{"formula": "trigonal NiAgCu₂Al₆", "sg": "P3m1", "xc": "PET-OMat-S (machine-learned potential)", "elastic constant C44 [GPa]": 47.73, "Poisson's ratio (Hill average)": 0.288, "longitudinal speed of sound in a polycrystal [km/s]": 5.932, "transverse speed of sound in a polycrystal [km/s]": 3.235, "elastic Debye temperature [K]": 432.9}
{"formula": "rhombohedral Pd₃Ni₅", "sg": "R-3m", "xc": "MACE-MPA-0 (machine-learned potential)", "elastic constant C44 [GPa]": 75.60, "Poisson's ratio (Hill average)": 0.314}
{"formula": "rhombohedral Ti₂Mo₅", "sg": "R-3m", "xc": "EAM (force field)", "elastic constant C44 [GPa]": 88.59, "Poisson's ratio (Hill average)": 0.291, "longitudinal speed of sound in a polycrystal [km/s]": 6.191, "transverse speed of sound in a polycrystal [km/s]": 3.360, "elastic Debye temperature [K]": 441.6}
{"formula": "tetragonal AgGaSn₂", "sg": "P4/mmm", "xc": "MACE-MPA-0 (machine-learned potential)", "elastic constant C44 [GPa]": 13.87, "Poisson's ratio (Hill average)": 0.405}
{"formula": "tetragonal ScZrRuCo", "sg": "P4mm", "xc": "MACE-MPA-0 (machine-learned potential)", "elastic constant C44 [GPa]": 48.54, "Poisson's ratio (Hill average)": 0.301, "longitudinal speed of sound in a polycrystal [km/s]": 5.533, "transverse speed of sound in a polycrystal [km/s]": 2.951, "elastic Debye temperature [K]": 385.3}
{"formula": "rhombohedral Sr₂AuAl", "sg": "R3m", "xc": "PET-MAD-S 1.6 (machine-learned potential)", "elastic constant C44 [GPa]": 15.79, "Poisson's ratio (Hill average)": 0.290, "longitudinal speed of sound in a polycrystal [km/s]": 3.407, "transverse speed of sound in a polycrystal [km/s]": 1.853, "elastic Debye temperature [K]": 187.0}
{"formula": "hexagonal Y₃Rh₂AuIn₃", "sg": "P-62m", "xc": "PET-MAD-S 1.6 (machine-learned potential)", "elastic constant C44 [GPa]": 54.39, "Poisson's ratio (Hill average)": 0.343}
{"formula": "trigonal Mg₂Sc₃Pd₄", "sg": "P-3m1", "xc": "SevenNet-l3i5 (machine-learned potential)", "elastic constant C44 [GPa]": 13.85, "Poisson's ratio (Hill average)": 0.414, "longitudinal speed of sound in a polycrystal [km/s]": 3.907, "transverse speed of sound in a polycrystal [km/s]": 1.497, "elastic Debye temperature [K]": 192.6}
{"formula": "tetragonal CaFe₂SiP", "sg": "I4mm", "xc": "PET-OMat-S (machine-learned potential)", "elastic constant C44 [GPa]": 86.29, "Poisson's ratio (Hill average)": 0.181, "longitudinal speed of sound in a polycrystal [km/s]": 6.588, "transverse speed of sound in a polycrystal [km/s]": 4.110, "elastic Debye temperature [K]": 550.0}
{"formula": "Sc2NiGa", "sg": "P4/mmm", "xc": "PET-OMat-S (machine-learned potential)", "elastic constant C44 [GPa]": 57.69, "Poisson's ratio (Hill average)": 0.281, "longitudinal speed of sound in a polycrystal [km/s]": 5.459, "transverse speed of sound in a polycrystal [km/s]": 3.015, "elastic Debye temperature [K]": 385.7}
{"formula": "hexagonal Pt₂Pd₇", "sg": "P-62m", "xc": "EAM (force field)", "elastic constant C44 [GPa]": 23.01, "Poisson's ratio (Hill average)": 0.397, "longitudinal speed of sound in a polycrystal [km/s]": 4.016, "transverse speed of sound in a polycrystal [km/s]": 1.663, "elastic Debye temperature [K]": 227.3}
{"formula": "Al5P2Sb3", "sg": "R3m", "xc": "PET-OMat-S+D3(BJ) (machine-learned potential)", "elastic constant C44 [GPa]": 26.89, "Poisson's ratio (Hill average)": 0.288, "Vickers hardness (empirical estimate) [GPa]": 4.629, "longitudinal speed of sound in a polycrystal [km/s]": 5.283, "transverse speed of sound in a polycrystal [km/s]": 2.884, "elastic Debye temperature [K]": 326.1}
{"formula": "tetragonal WMoCr", "sg": "P4/nmm", "xc": "MACE-MPA-0 (machine-learned potential)", "elastic constant C44 [GPa]": 84.85, "Poisson's ratio (Hill average)": 0.336, "longitudinal speed of sound in a polycrystal [km/s]": 5.987, "transverse speed of sound in a polycrystal [km/s]": 2.974, "elastic Debye temperature [K]": 406.7}
{"formula": "rhombohedral cadmium metastannate", "sg": "R3c", "xc": "MACE-MPA-0 (machine-learned potential)", "elastic constant C44 [GPa]": 66.45, "highest zone-centre vibration of the computed cell [cm⁻¹]": 665.0, "Poisson's ratio (Hill average)": 0.302, "longitudinal speed of sound in a polycrystal [km/s]": 5.722, "transverse speed of sound in a polycrystal [km/s]": 3.045, "elastic Debye temperature [K]": 432.6, "experiment": "CdSnO3 (perovskite structure, Pnma): longitudinal speed of sound = 6.33 km/s (polycrystal), transverse speed of sound = 3.38 km/s (polycrystal)"}
{"formula": "tetragonal Cd₃ZnTe₄", "sg": "I-42m", "xc": "PET-OMat-S (machine-learned potential)", "elastic constant C44 [GPa]": 20.97, "Poisson's ratio (Hill average)": 0.319, "longitudinal speed of sound in a polycrystal [km/s]": 3.201, "transverse speed of sound in a polycrystal [km/s]": 1.651, "elastic Debye temperature [K]": 169.0}
{"formula": "rhombohedral Co₅Pt₂Pd", "sg": "R3m", "xc": "PET-OMat-S (machine-learned potential)", "elastic constant C44 [GPa]": 78.39, "Poisson's ratio (Hill average)": 0.287}